First-principles data

[r²SCAN] Ti6Pd7Al16 in Fm-3m: shear modulus = 77 GPa, Young's modulus = 194 GPa
[r2SCAN+rVV10] Rb2PtTe2 in Immm: shear modulus = 10 GPa, Young's modulus = 27 GPa
[r²SCAN] Mn4CoNi3Ge4 in Pm: shear modulus = 54 GPa, Young's modulus = 141 GPa
[HSE] ZnAlON in Pmc2_1: calculated band gap = 3.44 eV
[HSE] SiH in P-3m1: calculated least direct gap = 2.92 eV
[r²SCAN] senarmontite (Sb2O3): formation energy = -1.41 eV/atom [measured: formation enthalpy -708.8 kJ/mol, or -1.469 eV/atom (cubic, 298 K)]
[r²SCAN] CaTh3As4 in Pm-3m: volume = 27.1 Å³/atom
[r2SCAN+rVV10] Ba2Mg3H10 in C2/m: bulk modulus = 43 GPa